DFT results

monoclinic SnSO3 (P21/m) | SevenNet-0 (machine-learned potential) | ΔEf: -1.2 eV per atom
NiIr2Cu3 (Pmmm) | PBEsol | Debye temperature derived from elastic moduli: 351.2 K
Ca5Mg (C2/m) | r2SCAN | bulk elastic modulus: 19 GPa
LaCrCl2F4 (I4/mmm), +1% biaxial strain in the (001) plane | PBEsol+DMFT | largest persistent d-electron local moment in the paramagnet: 2.956 μB | instantaneous d-shell moment (maximum over sites): 3.062 μB
Ta3Ru (P4/mmm), -0.75% biaxial strain in the (001) plane | MACE-MPA-0 (machine-learned potential) | strain energy: 2.668 meV/atom | average of the two in-plane principal stresses (tension taken as positive): -3.323 GPa
orthorhombic Mg4NiRhCo2Sb4 (I222) | PBEsol | ΔEf: -0.3 eV per atom
trigonal Mg3Ga3Si2SbO14 (P321) | HSE06 | calculated electronic band gap: 4.7 eV
monoclinic Ba2GeSe4 (P21/m) | r2SCAN | directional harmonic mean hole mass ⟨1/mh*⟩⁻¹: 0.488 m₀